Calculated properties

* Ru$_{4}$Ni$_{16}$Zr$_{3}$P$_{6}$ in R3m, no. 160: r2SCAN magnetic moment 0.00 μB per atom
* Pt$_{4}$Y$_{3}$ in R$\bar{3}$, no. 148: r2SCAN magnetic moment 0.00 μB per atom
* FeSi-type ZrSb: r2SCAN magnetic moment 0.00 μB per atom
* NbZn2Ga in P4/mmm: r2SCAN magnetic moment 0.00 μB per atom
* RhCaH in P4/mmm, no. 123: r2SCAN magnetic moment 0.00 μB per atom
* Mg$_{3}$P$_{2}$ in P$\bar{3}$m1, no. 164: HSE06 magnetic moment 0.00 μB per atom
* HfGdH$_{4}$ in P4/mmm, no. 123: r2SCAN magnetic moment 1.19 μB per atom
* InCd$_{2}$AgS$_{4}$ in Pmn2$_{1}$, no. 31: r2SCAN magnetic moment 0.00 μB per atom
* Y4SiSb2Br in I4/mmm: r2SCAN magnetic moment 0.00 μB per atom
* Ga$_{2}$LiKAs$_{2}$ in P$\bar{6}$m2, no. 187: r2SCAN magnetic moment 0.00 μB per atom
* CuZr$_{4}$P in I422, no. 97: r2SCAN magnetic moment 0.00 μB per atom
* Ga$_{2}$Pt$_{2}$Sr in P4/nmm, no. 129: r2SCAN magnetic moment 0.00 μB per atom
* AlIBr4 in C2/m: rev-vdW-DF2 magnetic moment 0.00 μB per atom
* CuS in R$\bar{3}$m, no. 166: r2SCAN+rVV10 magnetic moment 0.00 μB per atom
* β-SnB$_{4}$O$_{7}$: r2SCAN+rVV10 magnetic moment 0.00 μB per atom
* Ba$_{2}$Ge$_{2}$Se$_{5}$ in Pnma, no. 62: r2SCAN+rVV10 magnetic moment 0.00 μB per atom
* TiO$_{4}$Se in P2$_{1}$/c, no. 14: HSE06 magnetic moment 0.00 μB per atom
* Si$_{2}$O$_{9}$P$_{2}$ in R$\bar{3}$, no. 148: r2SCAN magnetic moment 0.00 μB per atom
* Bi2Sn2Se5 in C2/m: r2SCAN+rVV10 magnetic moment 0.00 μB per atom
* RaBaPt2 in P-6m2: PBEsol magnetic moment 0.00 μB per atom
* Bi$_{4}$Cd$_{3}$Ba$_{2}$ in Cmce, no. 64: r2SCAN+rVV10 magnetic moment 0.00 μB per atom
* Tl4HgI6 in P4/mnc: r2SCAN+rVV10 magnetic moment 0.00 μB per atom
* Rh$_{5}$Mg$_{2}$SiB$_{2}$ in P4/mbm, no. 127: r2SCAN magnetic moment 0.00 μB per atom
* Ir$_{2}$TiNa in Fm$\bar{3}$m, no. 225: r2SCAN magnetic moment 0.00 μB per atom